First-principles data

crystal  space group  case  functional  smallest direct energy gap from single-shot GW with r²SCAN orbitals and eigenvalues [eV]  Eg,dir − Eg (G0W0 on r2SCAN) [eV]
marcasite-type As2Os  -  -  G0W0 from r²SCAN  1.29  0.28
barium antimonate  P-31m  -  G0W0 from r²SCAN  5.79  0.14
zirconium nitride iodide  R-3m  start: r²SCAN  G0W0 from r²SCAN  2.85  0.84
GaO3Sc  P6_3/mmc  -  G0W0 from r²SCAN  5.41  0.14